monoclinic HfO$_{2}$, W interstitial, charge -3, spin 1/2, about C1 symmetry, nucleus: W with 4 O at 2.09 to 2.23 Å and 6 Hf at 2.57 to 2.75 Å, part of the defect and with the most spin
functional: DD-PBE0 on HSE06 geometries
remark: transition-metal guests' couplings missed their lab check; this charge is never the stable one; the orbital term is left out, and may be large; the isotropic part lacks core polarization
axial part b of the tungsten-183 hyperfine interaction (A∥ = a$_{iso}$ + 2b): 24.1 MHz

InGaZnO4 [P2/m], W on In's site next to a vacancy of Ga, Ga and Zn ordered in rows, charge +1, spin 1/2, on the In site with 6 O at a mean 2.19 Å, about C1 symmetry, nucleus: W with 7 O at 1.79 to 2.41 Å, part of the defect, 4.52 Å from the atom with the most spin
functional: DFT-HSE06
remark: transition-metal guests' couplings missed their lab check; not fully relaxed; the isotropic part lacks core polarization; in a test radical the isotropic part was over 25% off the all-electron value
axial part b of the tungsten-183 hyperfine interaction (A∥ = a$_{iso}$ + 2b): -0.03 MHz